DFT results

r2SCAN meta-GGA gives ordered Ba0.75Sr0.25Ag in Pmm2 a density of states at the Fermi level of 0.72 per eV per atom.

r2SCAN meta-GGA predicts that BaCa2La in P4/mmm has a density of states at the Fermi level of 0.95 per eV per atom.

r2SCAN meta-GGA predicts that HfTi2InN in P4/mmm has a density of states at the Fermi level of 0.49 per eV per atom.

r2SCAN meta-GGA gives CrAu6Zn in P4/mmm a density of states at the Fermi level of 0.34 per eV per atom.

r2SCAN meta-GGA predicts that TiW6Cr in P4/mmm has a density of states at the Fermi level of 0.38 per eV per atom.

r2SCAN meta-GGA gives CaY3Ga2 in Pmc21 a density of states at the Fermi level of 0.47 per eV per atom.

r2SCAN meta-GGA gives BaMg3Al in P21/m a density of states at the Fermi level of 0.54 per eV per atom.

r2SCAN meta-GGA gives MgZrCoPt in F-43m a density of states at the Fermi level of 0.35 per eV per atom.